{"formula": "HfTiZr2Co2Si4", "sg": "C222", "xc": "N12", "magnetization M [Bohr magnetons per atom]": 0.17}
{"formula": "Mg2MnCl6", "sg": "C2/m", "case": "sheet, 2 layers", "xc": "HISS", "magnetization M [Bohr magnetons per atom]": 0.56}
{"formula": "Ti8Mn2CoRh5", "sg": "I4/mmm", "xc": "DFT (PBEsol)", "remark": "doubtful", "magnetization M [Bohr magnetons per atom]": 0.08}
{"formula": "Li3TbBi2 (11-20)", "sg": "P-3m1", "case": "film 9.2 angstroms in thickness", "xc": "DFT (PBEsol)", "magnetization M [Bohr magnetons per atom]": 0.98}